- the reaction MoF5* → MoF4* + F* on Mo(110) precovered with 3.6 C2H5 per nm², 1.12 nm² cell: harmonic transition-state theory on RPBE//rev-vdW-DF2 (remark: may be too fast, as any rise to the separated fragments isn't counted) log10 of the reaction probability per collision from the gas (300 °C, if the layer doesn't block it) 0.0
- RuCl2(CO)3(a) → RuCl(CO)3(a) + Cl(a) on the Ru(0001) surface with a preadsorbed aluminum density of 13.8 atoms/nm², 1.02 nm² cell: harmonic transition-state theory on RPBE//rev-vdW-DF2 (remark: may be too fast, as any rise to the separated fragments isn't counted) log10 of the reaction probability per collision from the gas (300 °C) 0.0
- reaction O2* → 2 O* on Rh(111) precovered with 2.5 Me-amd per nm², 1.57 nm² cell, Me-amd: N,N'-dimethylacetamidinate: harmonic transition-state theory on optB88-vdW//rev-vdW-DF2 (remark: the same calculation in rev-vdW-DF2 missed its lab check on clean surfaces' barriers; any barrier to entering the layer is left out) log10 of the reaction probability per collision from the gas (300 °C, if the layer doesn't block it) 0.0